Calculated properties

Crystal	System	Functional	Remark	Result
F on O's site in amorphous InGaZnO4	at an O site originally bonded to Ga at 1.93 Å, Zn at 1.95 Å, Ga at 1.97 Å, Fermi level at the conduction band minimum, against ½F2 and ½O2	HISS	a learned potential made the glass; not checked against measurements; one site in one model	formation energy (charge +1) -1.47 eV
the reaction AlH2(N(CH3)3)* → AlH2* + N(CH3)3* on Al-terminated RuAl(100)	-	rev-vdW-DF2	this method missed its lab check; the barrier may be too low, as DFT didn't follow the whole path	activation barrier from the adsorbed reactant 0.72 eV
I⁻ formation from gas-phase ICN⁻ by neutral loss of CN	parent molecule: cyanogen iodide	ωB97M-V//ωB97X-D3(BJ)	not checked against measurements	dissociation energy at 0 K 2.21 eV
S substituted for Cu at the (211) twin boundary of θ-phase CuAl2	Γ = 1/0.74 atoms/nm²	DFT (PBEsol)	not checked against measurements; the solute relaxes over 1 Å off that site	segregation energy from a substitutional site in bulk CuAl2 (negative if bound) (most stable site) -0.59 eV
reaction Ru(PhEt)(chd)* → Ru(cyclo[C(CHCH3)CHCHCHCHCH])(chd)* + H* on Ru(0001) precovered with 10.1 H per nm²	1.59 nm² cell, PhEt: ethylbenzene, chd: 1,3-cyclohexadiene	optB88-vdW//rev-vdW-DF2	the same calculation in rev-vdW-DF2 missed its lab check on clean surfaces' barriers; the search may have missed a lower arrangement of the layer	activation barrier from the adsorbed reactant 0.42 eV; energy of the transition state less that on the clean surface, both relative to the gas 0.37 eV
CF4 adsorbed on Rh(111)	-	optB88-vdW//rev-vdW-DF2	the same calculation in rev-vdW-DF2 missed its lab check on binding energies	harmonic free energy of adsorption at 10 Pa (200 °C) 0.81 eV; harmonic free energy of adsorption at 10 Pa (300 °C) 1.02 eV; harmonic free energy of adsorption at 10 Pa (400 °C) 1.21 eV
dissociation of adsorbed NO into adsorbed N and adsorbed O on Si-terminated RhSi(011) with the MnP structure (b < a < c setting)	-	RPBE//rev-vdW-DF2	-	activation barrier from the adsorbed reactant 0.44 eV
tetragonal BaTiO3	Ru_Ba center	hybrid DFT (HSE06)	the perfect host is probably unstable at 0 K	distance from the Ru atom to its nearest neighbour, O (charge -1) 2.02 Å; displacement of the Ru atom from the lattice site (charge -1) 1.57 Å; distance from the Ru atom to its nearest neighbour, O (charge -2) 2.08 Å; displacement of the Ru atom from the lattice site (charge -2) 1.72 Å
Cu self-diffusion along the coincidence interface of Cu(111) with N-terminated wurtzite AlN(000-1)	13:9 lattice match, 13.9° rotation, strains of -2.2% and -2.2% in AlN	DFT (PBEsol)	the same calculation in r2SCAN missed its lab check; an idealized interface	formation energy of the Cu vacancy 0.50 eV; formation energy of the Cu self-interstitial -0.10 eV
pristine Cu(111)	bis(ethylcyclopentadienyl)ruthenium adsorbed on a full inhibitor layer of ethanol (bound by EtOH → C2H5O* + ½ H2; 4.7 per nm²), surface cell area 1.48 nm²	r2SCAN+rVV10	-	shortest distance from the molecule's H to an inhibitor's H 2.25 Å; height of the precursor's Ru above the undisturbed layer's top heavy atom 3.6 Å; net Bader charge of the adsorbed molecule 0.01 e
As_Si substitutional defect at the coincidence-site interface of tetragonal-phase MoSi2(110) and Ta-terminated WC-structured TaN(0001)	most stable site, solute coverage 1 atom per 0.71 nm², 4:9 coincidence cell, 0.1° rotation, TaN strained 2.8% and 2.5%	DFT (r2SCAN)	an idealized interface, with no sites tried inside the TaN	shortest As-Mo distance from the solute 2.49 Å; shortest As-Ta distance from the solute 2.52 Å; shortest As-Si distance from the solute 2.55 Å; Bader charge of the As solute -0.76 e; Voronoi volume of the As solute 13.9 Å³
baddeleyite-type HfO2	Ni_i center, in the q = +2 charge state	hybrid DFT (HSE06)	-	distance from Ni to O (the 2 nearest O) 1.85 Å; stretching force constant between Ni and O (the 2 nearest O) 11.7 eV/Å²; distance from Ni to O (the 3rd to 4th nearest O) 1.85 Å; stretching force constant between Ni and O (the 3rd to 4th nearest O) 12.4 eV/Å²; distance from Ni to Hf (the 2 nearest Hf) 2.51 Å; stretching force constant between Ni and Hf (the 2 nearest Hf) 7.1 eV/Å²
gas-phase reaction Sn(NiPr2)4 → Sn(NHiPr)(NiPr2)3 + propene	-	PBE0-D3(BJ)	not checked against measurements	activation enthalpy at 298 K (one step) 251.3 kJ/mol; activation entropy at 298 K and 1 bar (one step) -3 J/(mol K)
ionizing electron–In(OH) collision yielding OH⁺ + In + 2e in the gas phase	-	ωB97M-V//ωB97X-D3(BJ)	not checked against measurements	thermochemical threshold energy at 0 K 16.97 eV
dissociation of PBr3 into PBr2 and Br in the gas phase	-	B2GP-PLYP-D3(BJ)//ωB97X-D3(BJ)	not checked against measurements	bond dissociation energy at 0 K 2.52 eV
O⁻ + C(OH)⁺ ion-pair channel of gas-phase HOCO under electron impact	parent molecule: hydroxyformyl radical	ωB97M-V//ωB97X-D3(BJ)	not checked against measurements	thermochemical threshold energy at 0 K 12.99 eV
F atom transfer from adsorbed CH3F to the Al-terminated Al3Ti(110) surface, leaving CH3*	-	harmonic transition-state theory on RPBE//rev-vdW-DF2	-	log10 of the forward rate constant in s⁻¹ (200 °C) 7.2; log10 of the forward rate constant in s⁻¹ (300 °C) 8.2; log10 of the forward rate constant in s⁻¹ (400 °C) 8.9; log10 of the backward rate constant in s⁻¹ (300 °C, per site at unit coverages) -7.4; log10 of the reaction probability per collision from the gas (300 °C) -7.2
As-doped Al(111) (one substitutional dopant, site 4.7 Å below the surface)	-	r2SCAN+rVV10 on rescaled rev-vdW-DF2 geometries	the same calculation in rev-vdW-DF2 missed its lab check on pure metals	substitution energy (As taken from gaseous AsH3 minus 3/2 H2, Al returned to solid Al) 0.01 eV
adsorbed CH3C(CH2)CCH on the Ru/Si-terminated (110) surface of CsCl-type RuSi	-	detailed balance with unit sticking on RPBE//rev-vdW-DF2	the same calculation in rev-vdW-DF2 missed its lab check on binding energies	log10 of the desorption rate constant in s⁻¹ (200 °C) 10.2; log10 of the desorption rate constant in s⁻¹ (300 °C) 11.9; log10 of the desorption rate constant in s⁻¹ (400 °C) 13.1
a-InGaZnO (In:Ga:Zn = 3:1:1) with one O atom replaced by F	fourfold O site in the pristine host, with Ga at 1.87 Å and In at 2.18, 2.25 and 2.30 Å	HISS	a learned potential made the glass; not checked against measurements; one site in one model	reaction energy of filling the O vacancy (negative if favourable) (from ½F2, charge 0 when empty and +1 when filled, Fermi level at the conduction band minimum) -4.33 eV; reaction energy of filling the O vacancy (negative if favourable) (from ½F2, charge +2 when empty and +1 when filled, Fermi level at the conduction band minimum) -5.37 eV
wurtzite AlN with Ca on 16.7% of the cation sites and Si on 16.7% of the cation sites	(0001) film at 0% biaxial strain, one quasi-random Al32Ca8Si8N48 cell, single domain	r2SCAN+rVV10	not checked against measurements	piezoelectric constant e33 1.04 C/m²; piezoelectric constant e31 -0.58 C/m²; piezoelectric constant e15 -0.36 C/m²; piezoelectric constant e31,f of a clamped film -0.93 C/m²
Al adatom on Au-terminated fluorite AuAl2(100)	unreconstructed surface, lowest-energy termination	r2SCAN + transition-state theory with r2SCAN vibrations	this method missed its lab check on pure metals' adatoms; its lowest form is 2 × Al vacancy plus 3 × Al adatom; may not be converged with the cell's size; this ideal face wouldn't be stable in equilibrium	log10 of the defect's own diffusion coefficient in cm²/s at 300 °C -10.3
dissociative attachment process e + HSO2 → H⁻ + SO2 in the gas phase	-	r2SCAN-D4//ωB97X-D3(BJ)	not checked against measurements	thermochemical threshold energy at 0 K 0.33 eV
the gas-phase ion-pair formation e⁻ + MoCl3(NMe2) → MoCl2(NMe2)⁺ + Cl⁻ + e⁻	-	B2GP-PLYP-D3(BJ)//ωB97X-D3(BJ)	not checked against measurements; spin-contaminated	thermochemical threshold energy at 0 K 7.67 eV
bare α-Al2O3(0001)	C atom (bonded to 3 H and O) of intact adsorbed SiMe3(OMe), coverage 0.73 per nm²	r2SCAN on r2SCAN+rVV10 geometries	at best metastable, as a reacted form is lower	Bader charge of C (ground state) 0.43 e; Bader charge of C (with the core hole, counting its charge) -0.61 e; adsorbate's gain of Bader electrons with the core hole (which overstates the charge transfer) 0.10
pristine anatase TiO2(101)	ordered monolayer of the alcohol C8H18O (R-OH → RO* + H*, R = octyl, H* on a surface anion)	BEEF-vdW on rev-vdW-DF2 geometries	not checked against measurements; a small difference, which magnifies errors; at one density or more, protons moved, so the layer isn't quite the equation's product	reaction energy per added molecule (on going from 2.58 to 3.45 per nm², negative if favourable) -0.9 eV; reaction energy per added molecule (on going from 3.45 to 5.17 per nm², negative if favourable) -1.0 eV
gaseous SiMe2Cl2	name: dichlorodimethylsilane	PBE0-D3(BJ)//ωB97X-D3(BJ)	not checked against measurements; the ion is at best metastable	anion vertical detachment energy 2.19 eV
dissociative attachment process e + SbH2F → F⁻ + SbH2 in the gas phase	-	r2SCAN-D4//ωB97X-D3(BJ)	not checked against measurements	thermochemical threshold energy at 0 K 1.00 eV
amorphous InGaZnO_x (In/Ga/Zn molar ratio 4/1/1)	O atom (bonded to 4 In at 2.13 to 2.28 Å) (the higher in coupling of 2 such), quenched, defect-free, sample ID 2	HSE06 on r2SCAN geometries	such values missed their lab check; a learned potential made the glass	quadrupole coupling C_Q of ¹⁷O 1.53 MHz
otherwise clean Ge(001)-(2×1) surface	reaction SiH2Cl* → SiH2* + Cl* (decomposition of an adsorbed fragment; the group's Cl moves to a surface Ge atom that is bonded to its site, and its Si atom bonds to a surface Ge atom that is bonded to its site) at neighbouring atoms of two dimers in one row (Ge-SiH2Cl and Ge-Cl), 2.56 nm² supercell	transition-state theory on rev-vdW-DF2//r2SCAN+rVV10	r2SCAN+rVV10 missed its lab check on barriers	log10 of the rate constant of crossing the barrier in s⁻¹ (300 °C) 7.2; log10 of the rate constant of crossing the barrier in s⁻¹ (400 °C) 8.0; log10 of the rate constant of crossing the barrier in s⁻¹ (500 °C) 8.6
reaction Mo((CH3)3CN)2Cl2(g) + 8 O2(g) → Mo(s) + 8 CO(g) + N2(g) + 2 HCl(g) + 8 H2O(g)	-	rev-vdW-DF2	this method missed its lab check, putting depositions too far uphill	electronic reaction energy -20.44 eV; reaction free energy with each gas at 1 bar (200 °C) -28.40 eV; reaction free energy with each gas at 1 bar (300 °C) -29.92 eV; reaction free energy with each gas at 1 bar (400 °C) -31.43 eV
Ge dangling bond (backed by two Ge and one O) with added OH near the interface of SiO2 on Ge(001)	in the germanium, 0.6 Å away from interface 1	hybrid DFT (HSE06)	one site in one model	net spin moment (charge state 0) 0.00 μB